Crystal	System	Theory	Maximum restoring force on the F atom [eV/Å]	Vertical distance risen by F at the point of strongest force [Å]	Polar angle of the outgoing velocity as the F comes free [°]	Kinetic energy of F parallel to the surface at the moment of escape [eV]	E_kin of the slab at the instant the ejected F clears the surface [eV]	Maximum substrate atom displacement at the moment of F escape [Å]
surface-fluorinated bixbyite In2O3(111), 3.4 bridging F nm⁻²	recoil ejection of F from the surface, single trajectory, 9.617 eV given to the F on top of the slab (2 F-In bonds to the surface), directed 50° off the outward normal along a random unobstructed azimuth, 1.78 nm² lateral cell, 0 K	r²SCAN molecular dynamics	2.26	1.01	65	3.68	0.69	0.38
rearranged form of fluorinated wurtzite ZnO(10-10), with F	recoil ejection of F from the surface, outward normal impulse on an outermost fluorine atom bound to the surface via 2 zinc neighbors, recoil energy 6.042 eV, one trajectory in a 1.34 nm² simulation cell at 0 K	r²SCAN molecular dynamics	3.02	0.63	2	0.00	0.26	0.47